Calculated properties

[r2SCAN+rVV10] short-circuited Ta(111)/wurtzite AlN(0001)/Ta(111) capacitor, t_FE = 8 cation layers, Ta (bcc) strained to the FE, abrupt interfaces, single domain (remark: this method missed its lab check; an electrode reconstructed; includes any change in the interface's bonding): ΔΦ_B for electrons (P away from electrode − P toward electrode) = -0.10 eV, electron barrier change ΔΦ_n upon switching, scaled to the thick-film limit (polarization away from the electrode minus toward it) = -0.10 eV, effective screening length λ_eff = -0.003 angstrom
[transition-state theory on r2SCAN+rVV10] pristine Ru(0001), AlCl3 adsorbed on a full inhibitor layer of (dimethylamino)trimethylsilane (bound by SiMe3(NMe2) → SiC5H14N* + ½ H2; 1.9 per nm²), less one molecule per cell,, 1.57 nm² supercell (remark: not checked against measurements; with estimated vibrations): Arrhenius activation energy for molecular desorption (250 °C) = 2.90 eV, log10 A (s⁻¹), molecular desorption, 250 °C = 17.1, log10[k_des,mol (s⁻¹)] at 150 °C = -17.5, log10[k_des,mol (s⁻¹)] at 250 °C = -10.9, log10[k_des,mol (s⁻¹)] at 350 °C = -6.4
[r2SCAN+rVV10] F* on clean Ni(100), coverage of 1.04 nm⁻²: shortest F-Ni bond length between adsorbate and surface = 2.14 angstrom
[HSE06 (partly with r2SCAN force constants) + T-matrix and Boltzmann transport] monoclinic Ga2O3, antimony atom occupying a gallium lattice site (Sb_Ga), 1×10²⁰ defects per cm³ on octahedral gallium sites, each of charge +2, ignoring scattering by free electrons and holes (remark: the same calculation in r2SCAN missed its lab check on dopants that give free carriers; the defect's scattering is probably a little low; the longest shear waves are probably too slow): average phonon-defect relaxation rate 1/τ at 1 THz, force-constant change only = 0.13 ns⁻¹
[rev-vdW-DF2//r2SCAN+rVV10] clean (010) surface of orthorhombic NiSi (Pnma, b < a and b < c), reaction [C4H9S]* + HfCl4 → Cl* + [C4H9S]HfCl3 at a full inhibitor layer of butanethiol (bound by BuSH → C4H9S* + H*; 4.4 per nm²), less one molecule per cell,, 1.13 nm² supercell (remark: not checked against measurements; the reference layer relaxed to a lower form; the separated products may be too high; the slab has a lower form): reaction energy to the fully separated products, referenced to the separated reactants = 1.03 eV
[ωB97M-V//PBE0-D3(BJ)] gaseous BiI (remark: spin-orbit coupling is treated only roughly): spin multiplicity 2S+1 of the electronic ground state = 3
[PBE0-D3(BJ)] gas-phase reaction AgCl(py) → AgCl + pyridine, py: pyridine (remark: not checked against measurements): BDE_298 = 131.2 kJ/mol, ΔS(298 K, 1 bar) for the reaction = 148 J/(mol K)
[DFT (PBEsol)] clean MgO(100) surface with an adsorbed Sn_6 cluster, lowest-energy structure found, unreacted with the surface (remark: the same calculation in r2SCAN+rVV10 missed its lab check): cluster binding energy per atom vs. separated adatoms on the surface (positive = bound) = 1.64 eV, dissociation energy for loss of one atom as an isolated adatom = 2.21 eV, splitting energy into 4-atom + 2-atom adsorbed clusters = 1.79 eV, splitting energy into 3-atom + 3-atom adsorbed clusters = 2.78 eV
[HISS] Si, osmium at an interstitial site (Os_i), net spin moment: 1 μB for charge +1, 2 μB for charge 0 (remark: such values missed their lab check): E_em for electron capture at q = +1 (vertical, if radiative) = 0.89 eV, vertical optical ionization energy, electron to the conduction band, initial charge state 0 = 0.94 eV, E_em for hole capture at q = 0 (vertical, if radiative) = 0.48 eV, vertical absorption energy for exciting a valence band electron to the defect at charge +1 = 0.53 eV
[PBE0-D3(BJ)//ωB97X-D3(BJ)] gas-phase electron-impact dissociative ionization RhBr(CO)2 + e⁻ → Br⁺ + Rh(CO)2 + 2e⁻ (remark: not checked against measurements): 0 K thermochemical limit for the reaction = 14.94 eV
[scalar-relativistic ωB97M-V] free pair of neutral silicon and cobalt atoms, lowest-energy electronic solution found, head-on encounter, energy as E_CM (remark: not checked against measurements): distance of closest approach at 1000 eV = 0.4535 angstrom, distance of closest approach at 3000 eV = 0.3005 angstrom
[PBE0-D3(BJ)] gaseous [V(OEt)4]2 (remark: a ground state's spin is unsure): dipole moment μ = 0.46 D, highest occupied molecular orbital (HOMO) energy = -6.38 eV, theoretical ΔE_HOMO-LUMO = 4.45 eV, ZPE = 1489.0 kJ/mol, S⦵(298 K) = 942 J/(mol K), harmonic IR peak position of the most intense band = 1143 1/cm
[r2SCAN-D4//PBE0-D3(BJ)] the gas-phase reaction V(OiPr)4 → VH(OiPr)3 + Me2CO (remark: not checked against measurements): ΔrH(298 K) = 196.2 kJ/mol
[scalar-relativistic r2SCAN] free pair of neutral zinc and lutetium atoms, most stable electronic state found: ε_HOMO(R = 0.35 Å) = -5.49 eV, ε_HOMO(R = 0.4 Å) = -6.63 eV, ε_HOMO(R = 0.45 Å) = -6.68 eV, ε_HOMO(R = 0.5 Å) = -5.33 eV, ε_HOMO(R = 0.6 Å) = -4.81 eV, ε_HOMO(R = 0.7 Å) = -3.78 eV
[r2SCAN+rVV10] perovskite-phase BaTiO3 with 2 niobium substituted for titanium and 1 barium vacancy for every 8 formula units, most stable configuration found, cell and ions fully relaxed, Cm symmetry (remark: not checked against measurements): oxygen character of the valence-band-edge states = 0.99, Ti contribution to the conduction band minimum = 0.58, Nb contribution to the conduction band minimum = 0.35, O contribution to the conduction band minimum = 0.06
[ωB97X-D3(BJ)] gaseous WCl5(NCMe), name: (acetonitrile)pentachlorotungsten: zero-point energy E_ZP = 1.484 eV
[PBEsol ΔSCF on r2SCAN+rVV10 geometries] hydroxylated (-111) face of monoclinic-phase HfO2 bearing 2.3 terminal and 2.3 bridging OH groups per square nanometer, surface Hf atom (bonded to 6 O, and to N of the adsorbate; 1.8 Å below the adsorbate-free surface's top heavy atom) beside intact adsorbed benzotriazole, surface coverage 0.76 nm⁻² (remark: its lab check passed, but had no case like this; its calibration, in a metal, may not carry over; less sure for a transition metal in a compound): BE(Hf 4f7/2) relative to E_vac of the surface prior to adsorption (single-line experimental calibration) = 21.07 eV
[DFT (PBEsol)] a single Mo adatom on one layer of pseudomorphic Co on Rh(111) (remark: the added element's arrangement is assumed): energy in the hcp hollow less that in the fcc hollow = -0.427 eV
[transition-state theory on r2SCAN+rVV10] m-ZrO2(-111) hydroxylated with 4.5 bridging OH nm⁻², reaction O-H* + MoO2Cl2 → O-MoO2Cl* + HCl at a full inhibitor layer of bis(dimethylamino)dimethylsilane (bound by SiMe2(NMe2)2 + H* → SiC4H12N* + C2H7N; 2.3 per nm²), less one molecule per cell,, at a gas pressure of 10 Pa, in a 1.33 nm² simulation cell (remark: not checked against measurements; from a constrained structure, not a true saddle; the true top may be higher; with estimated vibrations): Arrhenius activation energy of the reaction from the adsorbed state at 400 °C = 0.69 eV, log10(ν / s⁻¹) of the reaction out of the adsorbed state at 400 °C = 13.2, log10 of the rate constant from the adsorbed state in s⁻¹ at 400 °C = 8.1, decadic logarithm of the reverse reaction rate constant, k in s⁻¹, at 400 °C = 9.1, log10 of the reaction probability at 400 °C = 0.0
[LAK + Boltzmann transport with a constant mean free path] LaRhSi3 in I4mm, r2SCAN structure (remark: the same calculation in r2SCAN missed its lab check): ordinary Hall effect (OHE) coefficient in a weak a-axis magnetic field at 295 K (negative for electrons) = 0.417 ×10⁻¹⁰ m³/C, low-field ordinary Hall coefficient R_H at 295 K for B ∥ c = 2.24 ×10⁻¹⁰ m³/C, ordinary Hall coefficient R_0 in the weak-field limit at 295 K, averaged over directions (negative for electron-like carriers) = 1.02 ×10⁻¹⁰ m³/C
[DFT (r2SCAN)] InGaZnO4 (amorphous, quench rate = 270 K/ps), Zn atom (bonded to 5 O at 1.91 to 2.47 Å), defect-free, melt-quenched sample 1 (remark: such values missed their lab check; a learned potential made the glass): ⁶⁷Zn quadrupolar coupling constant C_Q = 24.7 MHz, electric field gradient asymmetry parameter = 0.53
[HSE06 on r2SCAN geometries] amorphous Ga-Zn oxide (Ga:Zn = 5:1), Ga atom (neighbours O at 1.89, 1.89, 1.91 and 1.93 Å; nearest metal Ga at 3.03 Å; 4.75 Å from the defect) at an O vacancy (charge +1; the missing O was bonded to 2 Ga and 1 Zn; nearest metals Ga at 1.7 Å, Ga at 2.5 Å, Zn at 2.8 Å, Ga at 3.4 Å and Ga at 3.6 Å) (remark: a learned potential made the glass; it may ionize in a larger cell; this form is never the stable one in HSE06): s contribution to the local spin moment in the PAW sphere = 0.037 electrons, spin-up minus spin-down p occupancy of the atom's PAW sphere = 0.031 electrons, local d spin magnetization in the PAW sphere = 0.013 electrons
[DFT (PBEsol)] (Al, Ta)-codoped t-Hf0.5Zr0.5O2 (P42/nmc) with dopants on 3.12% and 3.12% of cation sites, respectively, fully relaxed Hf15Zr15AlTaO64 supercell, one special quasi-random structure (remark: not checked against measurements): pseudocubic lattice parameter, shortest axis = 5.050 angstrom, intermediate pseudo-cubic cell parameter = 5.051 angstrom, long-axis lattice parameter of the pseudocubic cell = 5.181 angstrom
[PBE0-D3(BJ)] gaseous WCl5(NHtBu): dipole moment μ = 5.35 D, highest occupied molecular orbital (HOMO) energy = -8.05 eV, theoretical ΔE_HOMO-LUMO = 3.47 eV, ZPE = 380.9 kJ/mol, S⦵(298 K) = 548 J/(mol K), harmonic IR peak position of the most intense band = 359 1/cm
[rev-vdW-DF2] Ru3(CO)12 sublimation, molecular crystal, space group P21/c, Z = 4 in the primitive cell (remark: this method missed its lab check on differences between like compounds): ZPE correction to the sublimation energy = -6.6 kJ/mol
[PBE0-D3(BJ)//ωB97X-D3(BJ)] electron-impact ion-pair formation from gas-phase CoH(CO)3 giving Co(CO)3⁺ and H⁻ (remark: not checked against measurements): 0 K thermochemical limit for the reaction = 8.78 eV
[ωB97X-D3(BJ)] transition structure for Cu(NH2)2Cl formation from CuCl and N2H4 by gas-phase oxidative addition, singlet pathway (remark: spin-contaminated): breaking-bond distance r(N–N) = 2.00 angstrom, N-N Mayer bond order (breaking bond) = 0.57, r_Cu–N (forming bond) = 1.89 angstrom, Mayer bond order of the forming Cu-N bond = 0.65
[DFT (r2SCAN)] CdTe, hydrogen–hydrogen defect pair (H_i–H_i), energetically preferred configuration in each charge state (remark: not checked against measurements): P_min (q = 0), lowest principal value of the elastic dipole tensor P_ij (P > 0 for expansion) = 1.2 eV, intermediate eigenvalue of the elastic dipole tensor in charge state 0 (positive for lattice expansion) = 1.5 eV, highest principal component of the elastic dipole tensor, P_max (charge state 0, positive for expansion of the host) = 1.5 eV
[PBE0-D3(BJ)//ωB97X-D3(BJ)] gas-phase dissociative ionization e⁻ + Ru(allyl)Cl(CO)2 → Ru(allyl)Cl(CO)⁺ + CO + 2 e⁻ (remark: not checked against measurements): 0 K thermochemical limit for the reaction = 9.45 eV
[ωB97M-V//ωB97X-D3(BJ)] gas-phase dissociation Nb(NtBu)(OH)3 → Nb(OH)3 + NtBu (remark: not checked against measurements; a ground state's spin is unsure): BDE at 0 K = 5.48 eV
[LC-ωPBE-D3(BJ)/SMD//B3LYP-D4] Si–Si bond cleavage by water in the Si cluster model Si(SiH3)2F-SiH3 in the aqueous phase, in neat water with 3 additional explicit waters, associative route (remark: this method missed its lab check): Gibbs free energy barrier at 25 °C (largest rise from the reactants or any preceding minimum) = 113.8 kJ/mol, log10(k_Eyring/s⁻¹) per bond at 25 °C in pure water = -7.1
[rev-vdW-DF2] clean TiO2 anatase (101), ordered monolayer of the thiol C10H5F17S (R-SH → RS* + H*, R = 1H,1H,2H,2H-perfluorodecyl, H* on a surface anion), 3.45 × 10¹⁴ molecules/cm², 2 per cell (remark: not checked against measurements; protons moved, so the layer isn't quite the equation's product): grafting energy per molecule from the vapour onto the ungrafted surface (favourable when negative) = -1.41 eV, ΔE_rxn per unit area (vs uncoated surface + gas, negative if exothermic) = -4.9 eV/nm²